Relaxed structures from a DFT study of the reaction Mo(CH2CHCH2)Cp(CO)2* + O* → Mo(CH2CHCH2)Cp(CO)* + CO2* on Mo(321) precovered with 10.8 O per nm²

They can include metastable forms and reference structures, such as a clean host or a free molecule. Learned potentials proposed many of the starting structures, and made any amorphous part.

A slab (Mo99O18), relaxed in rev-vdW-DF2 with the first 45 atoms held:
117
Lattice="13.6343 0 0 -5.9991 12.2436 0 0 0 27.5" pbc="T T F"
Mo 0 0 6
Mo 2.363 1.36 6
Mo 4.727 2.721 6
Mo 7.09 4.081 6
Mo 9.453 5.442 6
Mo -1.818 6.802 6
Mo 0.545 8.162 6
Mo 2.909 9.523 6
Mo 5.272 10.883 6
Mo 9.271 0.291 6.841
Mo 11.635 1.652 6.841
Mo 0.364 3.012 6.841
Mo 2.727 4.373 6.841
Mo 5.09 5.733 6.841
Mo 7.453 7.093 6.841
Mo -3.818 8.454 6.841
Mo -1.454 9.814 6.841
Mo 0.909 11.175 6.841
Mo 4.908 0.583 7.683
Mo 7.272 1.943 7.683
Mo 9.635 3.304 7.683
Mo -1.636 4.664 7.683
Mo 0.727 6.025 7.683
Mo 3.09 7.385 7.683
Mo 5.454 8.745 7.683
Mo 7.817 10.106 7.683
Mo -3.454 11.466 7.683
Mo 0.545 0.875 8.525
Mo 2.909 2.235 8.525
Mo 5.272 3.595 8.525
Mo 7.635 4.956 8.525
Mo 9.998 6.316 8.525
Mo -1.272 7.677 8.525
Mo 1.091 9.037 8.525
Mo 3.454 10.397 8.525
Mo 5.817 11.758 8.525
Mo 9.817 1.166 9.366
Mo 12.18 2.526 9.366
Mo 0.909 3.887 9.366
Mo 3.272 5.247 9.366
Mo 5.636 6.608 9.366
Mo 7.999 7.968 9.366
Mo -3.272 9.328 9.366
Mo -0.909 10.689 9.366
Mo 1.454 12.049 9.366
Mo 3.112 0.121 10.198
Mo 5.463 1.471 10.227
Mo 7.822 2.833 10.213
Mo 10.187 4.18 10.217
Mo -1.073 5.538 10.218
Mo 1.293 6.915 10.213
Mo 3.651 8.283 10.212
Mo 6.009 9.633 10.21
Mo -5.262 11 10.204
Mo 1.127 1.78 11.047
Mo 5.866 4.501 11.028
Mo 8.227 5.854 11.026
Mo -3.027 7.197 11.016
Mo -0.67 8.572 11.027
Mo 12.383 0.424 11.071
Mo 3.5 3.144 11.051
Mo 1.675 9.941 11.051
Mo 4.03 11.295 11.073
Mo 8.005 0.693 11.946
Mo 10.379 2.047 11.948
Mo -0.889 3.403 11.936
Mo 1.476 4.763 11.95
Mo 3.848 6.143 11.9
Mo 6.226 7.489 11.891
Mo 8.577 8.816 11.851
Mo -2.694 10.187 11.892
Mo -0.362 11.571 11.936
Mo -4.631 11.866 12.695
Mo 3.642 1.02 12.801
Mo 6.029 2.444 12.778
Mo 8.401 3.798 12.771
Mo 10.765 5.135 12.75
Mo -0.472 6.502 12.763
Mo 1.897 7.853 12.769
Mo 4.312 9.199 12.818
Mo 6.671 10.529 12.812
Mo 1.711 2.587 13.496
Mo 4.117 4.049 13.481
Mo 6.455 5.444 13.491
Mo 8.798 6.745 13.488
Mo -2.451 8.053 13.464
Mo -0.098 9.432 13.535
Mo 2.188 10.776 13.52
Mo 13.041 1.161 13.551
Mo 4.583 12.084 13.566
Mo -4.655 9.518 14.202
Mo 4.255 6.908 14.337
Mo -2.307 10.88 14.323
Mo 8.336 1.434 14.432
Mo 10.717 2.761 14.414
Mo -0.553 4.115 14.42
Mo 1.804 5.489 14.447
Mo 5.985 0.062 14.462
O 3.872 10.37 14.454
O 6.333 11.746 14.46
O 11.174 4.678 14.736
O 2.319 7.39 14.742
O 4.065 0.547 14.774
O 6.417 1.989 14.762
O 8.812 3.341 14.755
O -0.113 6.037 14.754
Mo 6.424 8.521 14.874
O 8.276 7.81 15.104
O -2.873 9.166 15.132
O 10.112 1.037 15.225
O -1.102 2.344 15.178
O 1.267 3.66 15.153
O 3.597 5.053 15.156
O 6.01 6.517 15.156
O -0.463 10.474 15.21
O 1.767 11.909 15.214
O 5.959 9.41 16.225
